First-principles data

At the PBEsol level, Mg2InSc3Cu6 (Immm, No. 71) shows a volume of 15.7 Å³ per atom.

According to MACE-MPA-0 (machine-learned potential), B2SiGe3P2 (C2) has a volume of 16.3 Å³ per atom.

At the Stillinger-Weber (force field) level, Hg2Zn2STe3 (Pm, No. 6) (at 4 GPa) shows a lowest optical phonon at the zone centre (negative if imaginary) of 38.21 cm⁻¹.

According to DD-r²SCANH, MgS (F-43m, No. 216) has a computed band gap of 5.69 eV.